Calculations on rhombohedral MgCa [R-3m, #166] (C2/m ordered phase) with DFT-PBE yield a lattice constant c of 18.01 Å, a density of 1.622 g/cm³ and a mean distance to the nearest neighbour of 3.496 Å. Calculations on Sn2GeTe3 [P-3m1] (+1% biaxial strain in the (11-20) plane) with DFT-PBE (remark: doubtful) yield an energy relative to the unstrained cell of 1.781 meV/atom.